Crystal & Space group & Case & Method & Remark & Result \\
\hline
α-quartz SiO2 & P3_221 & boron-lithium pair (B_Si–Li_i), charge 0, C1 but nearly C2 symmetry, local vibrational mode: the 4th highest of 4, in a phonon gap & r2SCAN & its lab check passed, but had no case like this; may lie within the host's longitudinal optical band & change in harmonic wavenumber when the defect's boron-11 atom is replaced by boron-10 29.1 cm⁻¹ \\
diamond cubic Si & Fd-3m & carbon-hydrogen pair (C_i–H_i), charge 0, C1 symmetry, local vibrational mode: the 5th highest of 7 & r2SCAN & - & harmonic isotope shift ν(¹³C) − ν(¹²C) for substitution of the defect C atom -19.6 cm⁻¹ \\